Simulation summary

At the r2SCAN+rVV10 level, C$_6$H$_{10}$N$_3$O$_{11}$P$_2$Tb (C2/c) shows a distance to the next valence band of 0.00 eV.
At the r2SCAN+rVV10 level, TlHgAuS$_2$ (P2/c) shows a distance to the next valence band of 0.49 eV.
At the r2SCAN meta-GGA level, InGaF$_4$ (Cmcm) shows a distance to the next valence band of 0.00 eV.
According to r2SCAN meta-GGA, TbPS (Pnma) has a distance to the next valence band of 0.00 eV.
According to r2SCAN+rVV10, C$_{16}$H$_{14}$N$_2$O$_3$S$_2$ (P$\bar{1}$) has a distance to the next valence band of 0.19 eV.
According to r2SCAN+rVV10, Tl2PbThS4 (P2/m) has a distance to the next valence band of 0.93 eV.
According to r2SCAN meta-GGA, Rb$_3$CaCd$_2$F$_9$ (P$\bar{3}$m1) has a distance to the next valence band of 0.00 eV.
At the r2SCAN meta-GGA level, MgInGaS4 (I-4) shows a distance to the next valence band of 0.00 eV.
At the r2SCAN meta-GGA level, RbDy2CuSeS3 (Cmcm) shows a distance to the next valence band of 0.13 eV.
According to r2SCAN+rVV10, RbAu$_2$As (Cmcm) has a distance to the next valence band of 0.00 eV.
According to r2SCAN meta-GGA, LiAsSeS (Pm) has a distance to the next valence band of 1.00 eV.
According to r2SCAN+rVV10, CH$_4$N$_6$ (P2$_1$/c) has a distance to the next valence band of 0.00 eV.
According to r2SCAN+rVV10, rock-salt TlCl (Fm-3m) has a distance to the next valence band of 1.88 eV.
At the r2SCAN+rVV10 level, PbCeAg$_2$Cl$_8$ (P2/m) shows a distance to the next valence band of 0.04 eV.
According to r2SCAN+rVV10, CaAs$_4$ (P4$_1$2$_1$2) has a distance to the next valence band of 0.00 eV.
At the r2SCAN meta-GGA level, BaTh(PO4)2 (C2/c) shows a distance to the next valence band of 0.00 eV.
At the r2SCAN+rVV10 level, C15H14Cl2FNO3 (P-1) shows a distance to the next valence band of 0.00 eV.
At the r2SCAN meta-GGA level, Rb$_2$LiNp$_3$O$_{12}$ (R$\bar{3}$m) shows a distance to the next valence band of 0.17 eV.
At the r2SCAN meta-GGA level, LiInSeS (I2$_1$2$_1$2$_1$) shows a distance to the next valence band of 0.00 eV.
At the r2SCAN+rVV10 level, RbAuThS$_3$ (Cmcm) shows a distance to the next valence band of 0.08 eV.
At the r2SCAN+rVV10 level, RbTlPbBr$_6$ (P312) shows a distance to the next valence band of 0.51 eV.
According to r2SCAN meta-GGA, Lu$_2$WO$_6$ (P2$_1$2$_1$2$_1$) has a distance to the next valence band of 0.00 eV.
At the r2SCAN meta-GGA level, Pa2S5 (C2/c) shows a distance to the next valence band of 0.69 eV.
According to r2SCAN+rVV10, Fr2BiCuCl6 (Fm-3m) has a distance to the next valence band of 0.24 eV.
At the r2SCAN+rVV10 level, Cs$_3$Pm$_2$SmTe$_6$ (C2/m) shows a distance to the next valence band of 0.00 eV.
According to r2SCAN meta-GGA, HoP$_5$ (P2$_1$/m) has a distance to the next valence band of 0.19 eV.
At the r2SCAN+rVV10 level, monoclinic Rb₃La₂PrTe₆ (No. 12) shows a distance to the next valence band of 0.00 eV.
At the r2SCAN+rVV10 level, NdSI (R$\bar{3}$m) shows a distance to the next valence band of 0.52 eV.
According to r2SCAN meta-GGA, MgAl2O4 (Imma) has a distance to the next valence band of 0.10 eV.
At the r2SCAN+rVV10 level, CaBi3O4Br3 (I4mm) shows a distance to the next valence band of 0.25 eV.
According to r2SCAN meta-GGA, NaNbSeS (P6$_3$mc) has a distance to the next valence band of 0.54 eV.
At the r2SCAN meta-GGA level, AgGeTaO$_5$ (C2/c) shows a distance to the next valence band of 0.04 eV.